First-principles data

ordered TiGa$_{0.75}$Al$_{0.25}$ [Pmmm]; DFT-r2SCAN; energy below which phonons contribute half of the electrical resistivity at 77 K 16 meV
B19 MoIr [Pmma]; PBEsol+SOC; energy below which phonons contribute half of the electrical resistivity at 77 K 20 meV